DFT results

| formula | case | method | remark | result |
|---|---|---|---|---|
| amorphous SiO2 surface carrying 4.1 × 10¹⁴ OH/cm² | band of the rock of CH3 bonded to Si (the highest in wavenumber of 3 such; 2 modes per cell) at the reacting site after the step O-H* + SiMe3(NC4H8) → O-SiMe2(NC4H8)* + CH4, 1.5 nm² per periodic cell | r2SCAN+rVV10 | such values missed their lab check in r2SCAN+rVV10; one small patch, and a learned potential made the glass; the product may have lower forms | lowest harmonic frequency in the band 825 1/cm; highest harmonic frequency in the band 852 1/cm |
| β-Si3N4(0001) functionalized with NH2 at 6.0/nm² and NH at 6.0/nm² | band of the symmetric N-H stretch of weakly hydrogen-bonded NH2 bonded to Si (2 modes per cell) at the reacting site after the step N-H* + HfI4 → N-HfI3* + HI, 1.5 nm² per periodic cell | r2SCAN+rVV10 | such values missed their lab check in r2SCAN+rVV10; the product may have lower forms | lowest harmonic frequency in the band 3456 1/cm; highest harmonic frequency in the band 3475 1/cm |
| amorphous HfO2 surface carrying 6.7 × 10¹⁴ OH/cm² | band of the symmetric Hf-O stretch of OH bonded to two Hf (2 modes per cell) at the reacting site after the step O-H* + HfCl4 → O-HfCl3* + HCl, 1.2 nm² per periodic cell | r2SCAN+rVV10 | such values missed their lab check in r2SCAN+rVV10; one small patch, and a learned potential made the glass; the product may have lower forms; less sure, as it couples to atoms that were held | lowest harmonic frequency in the band 451 1/cm; highest harmonic frequency in the band 478 1/cm; harmonic IR band position for out-of-plane polarization 465 1/cm; ν̃_harm for in-plane polarised light 458 1/cm |
| Si(110) with adsorbed H covering the rest of the surface | band of the bend of SiH bonded to Ge and two Si (mixed with the wag of PH2 bonded to Ge; 3 modes per cell) at the reacting site after the step PH3(g) → PH2* + H* (at two bonded surface atoms (bare Ge and bare Ge)), 1.3 nm² per periodic cell | r2SCAN+rVV10 | the product may have lower forms | lowest harmonic frequency in the band 630 1/cm; highest harmonic frequency in the band 636 1/cm |
| clean germanium (100) surface with p(2×2) dimer buckling | band of the scissor of CH2 bonded to C and N (mixed with the antisymmetric deformation of CH3 bonded to N; antisymmetric deformation of CH3 bonded to C; 4 modes per cell) at the reacting site after the step Hf(NEtMe)4 → Hf(NEtMe)3* + NEtMe*, 1.3 nm² per periodic cell | r2SCAN+rVV10 | the product may have lower forms | lowest harmonic frequency in the band 1452 1/cm; highest harmonic frequency in the band 1501 1/cm |